calcium pyrovanadate (Ca2V2O7) in C2/m, #12, La_{Ca} by r2SCAN with HSE06 band edges (remark: further charges may be stable) -> no-phonon line energy for hole trapping by the defect in charge state 0 3.61 eV, Franck–Condon relaxation energy on hole trapping by the 0 charge state 0.89 eV, average phonon energy for hole capture in charge state 0 91 meV, Huang–Rhys factor (lower bound) for hole capture in the 0 charge state 9.7, classical barrier ΔE_b for non-radiative hole capture in the 0 charge state 2.10 eV, photoluminescence peak energy for radiative recombination of a valence-band hole with the defect in charge state 0 2.73 eV
Tb3WO6(BO3) in P63, #173, Mg_{Tb} by r2SCAN with HSE06 band edges (remark: further charges may be stable) -> zero-phonon line energy E_ZPL for capture of an electron by the defect with charge 0 3.64 eV, relaxation energy for electron capture in charge state 0 1.29 eV, mean phonon energy ħω for electron capture at q = 0 76 meV, classical barrier for electron capture by multiphonon emission at a center of charge 0 1.07 eV, PL peak position for radiative electron capture by the 0 charge state 2.35 eV, FWHM at 300 K of the luminescence from electron capture by a centre of charge 0 0.78 eV